Within a thermal average over PBEsol's bands (fitted to HSE06's, with spin-orbit coupling), Ag2ZnTeI2 [P3m1] (carriers: electrons) is found to have an electron conductivity mass m*c from the HSE06 band structure of 0.163 m_0.
β-GaSe (carriers: electrons) was studied in a thermal average over PBEsol's bands (fitted to HSE06's), where its electron conductivity mass m*c from the HSE06 band structure equals 0.197 m_0.
6H-PbI2 [P3m1] was studied in a thermal average over PBEsol's bands (fitted to HSE06's, with spin-orbit coupling), where its electron conductivity mass m*c from the HSE06 band structure equals 0.389 m_0.
Within a thermal average over PBEsol's bands (fitted to HSE06's), Na2CdO2 [I4/mmm] (carriers: electrons) is found to have an electron conductivity mass m*c from the HSE06 band structure of 0.561 m_0.
Within a thermal average over PBEsol's bands (fitted to HSE06's), tetragonal MgSr2O2Cl2 [I4/mmm] (carriers: both) is found to have an electron conductivity mass m*c from the HSE06 band structure of 0.515 m_0 and a valence-band conductivity effective mass based on HSE06 bands of 1.697 m_0.
Within a thermal average over PBEsol's bands (fitted to HSE06's, with spin-orbit coupling), KLiTe [P4/nmm] (carriers: electrons) is found to have an electron conductivity mass m*c from the HSE06 band structure of 0.268 m_0.